{"formula": "AgAu5Cu", "sg": "Imm2", "xc": "GGA-PBEsol", "remark": "doubtful: the cell and its end members may not have kept one structure", "E_mix (ref. Ag6Cu and Au6Cu, both Immm) [meV/atom]": -13.76}
{"formula": "Ag4Au2Cu", "sg": "Immm", "xc": "HSE", "remark": "doubtful: the cell and its end members may not have kept one structure", "E_mix (ref. Ag6Cu and Au6Cu, both Immm) [meV/atom]": -28.98}
{"formula": "Ag3Au3Cu", "sg": "Imm2", "xc": "BEEF-vdW", "remark": "doubtful: it includes the strain energy of another functional's geometry", "E_mix (ref. Ag6Cu and Au6Cu, both Immm) [meV/atom]": -37.70}